Formula	Symmetry	System	Method	Remark	Result
InGaZnO$_4$ in a low-density amorphous state at 5.24 g/cm³	-	Zn atom (neighbours O at 1.86 and 2.00 Å; H at 1.64 Å; nearest metal Ga at 2.74 Å; 1.59 Å from the defect) at an O vacancy holding one H (charge 0; as H on metal; the missing O was bonded to 2 Ga and 1 Zn; nearest metals Zn at 1.6 Å, Ga at 1.9 Å, Ga at 2.7 Å, Zn at 2.8 Å and Zn at 3.6 Å)	HSE06 on r2SCAN geometries	a learned potential made the glass; this form is never the stable one in HSE06	net s spin on the atom (in its PAW sphere) 0.004 electrons; net p spin on the atom (in its PAW sphere) 0.039 electrons; net d spin on the atom (in its PAW sphere) 0.018 electrons
Co(acac)3 adsorbed on Si-terminated CoSi2(111) precovered with 2.0 N(CH3)2 per nm²	-	1.49 nm² cell, acac: acetylacetonate	rev-vdW-DF2	-	net Bader charge on the adsorbate -0.06 e; work function change on adsorption -0.13 eV; highest harmonic wavenumber of the adsorbate 3111 cm-1
single Sc adatom on free-standing graphene containing a reconstructed V2(555-777) divacancy	-	-	HSE06+rVV10 on r2SCAN+rVV10 geometries	the same calculation in r2SCAN+rVV10 missed its lab check	binding energy (at its deepest site, against the free atom, positive if bound) 3.76 eV; energy relative to the free atom (at the transition state for passing through) 1.61 eV; energy relative to an adatom on the pristine sheet (at its deepest site) -2.57 eV; energy relative to an adatom on the pristine sheet (at the transition state for passing through) 2.80 eV
zincite (zinc(II) oxide)	-	Pd-on-Zn substitution (Pd$_{\mathrm{Zn}}$), q = +1, S = 3/2, approximately C_3v symmetry	DFT-HSE06	-	net spin on all the O atoms 1.26 electrons; net spin on all the Pd atoms 1.69 electrons; net spin on all the Zn atoms 0.04 electrons
non-crystalline In–Ga–Zn oxide with [In]:[Ga]:[Zn] = 4:1:1	-	O atom (bonded to 1 In, 1 Ga and 1 Zn; 3.41 Å from the defect) at an O vacancy (charge 0; the missing O was bonded to 2 In and 1 Ga; nearest metals Ga at 1.6 Å, In at 1.8 Å, In at 2.5 Å, In at 3.3 Å and In at 3.5 Å)	DFT-r2SCAN	not checked against measurements; a learned potential made the glass; with the core hole its sign may differ	initial-state O 1s binding-energy shift (relative to its element's mean in the defect-free film) -0.12 eV; initial-state O 1s binding-energy shift (relative to the same atom without the defect) 0.23 eV
amorphous oxide of In and Ga in the atomic ratio 2:1	-	O atom (bonded to 3 Ga at 1.85 to 1.87 Å), melt-quench model no. 5, without defects	LAK on r2SCAN geometries	such values missed their lab check; a learned potential made the glass	quadrupole coupling C_Q of ¹⁷O 4.79 MHz
zinc-blende GaP	F-43m	Re on Ga's site	DD-RSH-CAM	-	highest stable charge 1 e; lowest stable charge -1 e
amorphous oxide of In and Ga in the atomic ratio 1:2	-	Ga atom (bonded to 5 O; 3.12 Å from the defect) at interstitial H (charge -1; as H on metal; nearest metals Ga at 1.6 Å, In at 2.1 Å, Ga at 2.8 Å, Ga at 2.8 Å and Ga at 2.8 Å)	DFT-r2SCAN	not checked against measurements; a learned potential made the glass; usually not the lowest form at this charge; without the cell's charged background, about 0.2 eV higher per unit of positive charge; with the core hole its sign may differ	initial-state Ga 1s binding-energy shift (relative to its element's mean in the defect-free film) -0.44 eV; initial-state Ga 1s binding-energy shift (relative to the same atom without the defect) -0.12 eV